Compound  Symmetry  System  Theory  Remark  Result  expt.
monoclinic indium orthovanadate  C2/m, no. 12  Ge_{In} defect (site 2 of 2), site fraction 1/4  DD-r2SCANH  doubtful  calculated largest gap near E_F 2.420 eV  -
bismite (bismuth trioxide)  -  -  PBEsol  -  calculated band-gap energy 2.13 eV  band gap = 2.8 eV (α, monoclinic)
Ag1 Hf1 W1  P4/nmm, no. 129  -  r²SCAN  -  a 3.304 angstrom; unit-cell edge length c 9.824 angstrom; crystallographic density D_x 14.56 g/cc; average nearest-neighbor distance 2.820 angstrom; average distance between Hf and its 14 nearest neighbours 3.053 angstrom  -
Al7 As5 Sb2  Cm, no. 8  V_{As}^{0} defect (site 3 of 3), 28-atom supercell, elemental reference states  PET-OMat-S (machine-learned potential)  -  ΔE_f 3.42 eV  -
Ce2In  P63/mmc  (11-20) surface, 10.7 Å film  PBEsol  -  average nearest-neighbor distance 3.004 angstrom; distance between the top and bottom atomic planes of the slab 8.345 angstrom; shortest interatomic distance d_min 2.713 angstrom  -
Ba3 Cu4 P4  P-3m1, no. 164  V_{P}^{0} defect (4-fold site), 33 atoms/cell  r2SCAN+SOC  -  near-Fermi-level density of states (DOS, window half-width ≈ 0.4 eV) 0.283 states/eV per atom  -
güggenite (MgCu2O3)  -  N_{O} defect (4-fold site), site fraction 1/24  HISS  -  near-Fermi-level density of states (DOS, window half-width ≈ 0.4 eV) 0.177 states/eV per atom  -
Mo1 Nb1 Si1  P-62m, no. 189  Mn_{Mo} defect, Mn doping level: 11.1%  HISS  -  near-Fermi-level density of states (DOS, window half-width ≈ 0.4 eV) 0.242 states/eV per atom  -